First-principles data

crystal; system; functional; remark; result
amorphous In2O3; "hydroxyl's O at interstitial H (charge -1; with two electrons trapped on metals)"; r²SCAN; "such values missed their lab check; a learned potential made the glass; most sites may ionize in a larger cell; some sites aren't minima in HSE06; most sites include a lasting rearrangement of the glass; most sites are probably less stable than at charge +1"; "mean absolute nuclear quadrupole coupling constant C_Q of oxygen-17 across 35 sites 5.06 MHz; ¹⁷O NMR quadrupolar coupling magnitude abs(C_Q), lowest of 35 sites 2.62 MHz; maximum magnitude of the ¹⁷O quadrupolar coupling constant C_Q over 35 sites 6.87 MHz; standard deviation (1σ) of the magnitude of the ¹⁷O quadrupolar coupling constant C_Q over 35 sites 1.18 MHz; mean ¹⁷O abs(C_Q), 4 sites bonded to 2 In 5.87 MHz; mean ¹⁷O abs(C_Q), 30 sites bonded to 3 In 5.00 MHz"
amorphous indium zinc oxide with an atomic In:Zn ratio of 1:5; O atom (of those within 4 Å) whose 1s level changes most at an O vacancy (charge +2); r²SCAN; "such values missed their lab check; a learned potential made the glass; some sites aren't minima in HSE06; some sites include a lasting rearrangement of the glass"; mean ¹⁷O abs(C_Q), 9 sites bonded to 4 Zn 2.06 MHz
amorphous In-Ga-Zn-O (In:Ga:Zn = 1:1:4); O atom (of those within 4 Å) whose 1s level changes most at an O vacancy (charge +2); r²SCAN; "such values missed their lab check; a learned potential made the glass; some sites include a lasting rearrangement of the glass"; "mean absolute nuclear quadrupole coupling constant C_Q of oxygen-17 across 24 sites 3.10 MHz; ¹⁷O NMR quadrupolar coupling magnitude abs(C_Q), lowest of 24 sites 0.97 MHz; maximum magnitude of the ¹⁷O quadrupolar coupling constant C_Q over 24 sites 5.76 MHz; standard deviation (1σ) of the magnitude of the ¹⁷O quadrupolar coupling constant C_Q over 24 sites 1.45 MHz; 4-site mean of the magnitude of C_Q = eQV_zz/h for O-17 bound to 1 Ga and 3 Zn 2.69 MHz; size of the quadrupole coupling C_Q of ¹⁷O, mean over the 5 sites where it's bonded to 1 In, 1 Ga and 1 Zn 4.86 MHz"
amorphous gallium zinc oxide with an atomic Ga:Zn ratio of 2:1; O atom (of those within 4 Å) whose 1s level changes most at an O vacancy (charge 0); HSE06 on r2SCAN geometries; "such values missed their lab check; a learned potential made the glass; some sites include a lasting rearrangement of the glass"; 3-site mean of the magnitude of C_Q = eQV_zz/h for O-17 bound to 1 Ga and 3 Zn 3.57 MHz